Computed values

Within r²SCAN, Zr<sub>3</sub>NbSe<sub>8</sub> (R-3m) is found to have a K<sub>0</sub> of 23 GPa.
Within HSE06, sodium zinc orthosilicate (Pc) is found to have a calculated E<sub>gap</sub> of 5.1 eV.
Within r²SCAN, titanium(IV) carbonate (P2<sub>1</sub>/c) (no spin) is found to have an enthalpy of formation of -2.0 eV atom⁻¹.
A neutral missing Co atom (v<sub>Co</sub>) in Fe<sub>3</sub>Co<sub>3</sub>Si<sub>2</sub> (R3m) was studied in r²SCAN, where its change in total cell magnetization due to one vacancy equals -2.97 μB.
Sn2Te3 (R-3m) was studied in HSE06+D3, where its theoretical density equals 7.00 g/cc and its decomposition energy ΔE<sub>d</sub> (compound minus competing phases) equals 5 meV atom⁻¹.
Ca<sub>8</sub>SnN<sub>2</sub> (Immm) was studied in optB86b-vdW, where its enthalpy of formation equals -0.7 eV atom⁻¹.
A (001)-oriented surface of monocalcium silicate-walstromite was studied in r²SCAN, where its ionization energy equals 6.6 eV.
A (10-14)-oriented surface of rhombohedral perovskite LaNiO<sub>3</sub> was studied in r²SCAN, where its energy of adsorption of H<sub>2</sub>O (r²SCAN meta-GGA) equals -0.89 eV, its energy of adsorption of NH<sub>3</sub> (r²SCAN meta-GGA) equals -1.12 eV and its H<sub>2</sub>O adsorption energy minus NH<sub>3</sub> adsorption energy with the r2SCAN meta-GGA functional equals 0.23 eV.
Within r²SCAN, Co<sub>4</sub>Al<sub>3</sub>Ge (Im-3m) is found to have a shear modulus μ of 117 GPa and an E-modulus of 291 GPa.
Within r2SCAN+rVV10, Er<sub>2</sub>Mg<sub>3</sub>In<sub>3</sub> (Pmmm) is found to have a cell volume per atom of 23 A^3/atom.
Within r²SCAN, Ag<sub>4</sub>Hg<sub>3</sub>Sn<sub>2</sub>Se<sub>9</sub> (P1) is found to have an enthalpy of formation of -0.3 eV atom⁻¹.
Within DD-RSH-CAM, TbSeBr (Pmmn) (remark: 4f levels left out) is found to have a calculated E<sub>g</sub> (DD-RSH-CAM) of 3.85 eV.
BaZnGe (P6<sub>3</sub>/mmc) was studied in r2SCAN+rVV10, where its shear modulus μ equals 34 GPa and its E-modulus equals 83 GPa.
A (101)-oriented surface of Ga<sub>4</sub>Sb<sub>2</sub>S<sub>9</sub> (P2<sub>1</sub>/m) was studied in r2SCAN+rVV10, where its ionization energy equals 5.2 eV.
Ag<sub>2</sub>MgSiS<sub>4</sub> (I-42m) was studied in HSE06, where its calculated min. direct gap equals 2.73 eV, its calculated E<sub>g</sub>^SOC equals 2.61 eV, its theoretical density equals 3.76 g/cc and its decomposition energy ΔE<sub>d</sub> (compound minus competing phases) equals 14 meV atom⁻¹.
A (111)-oriented surface of Cu<sub>7</sub>Al (Fm-3m) was studied in the study of adsorption in BEEF-vdW (on RPBE's structures), where its BEEF-vdW ensemble uncertainty in the S adsorption energy equals 0.17 eV.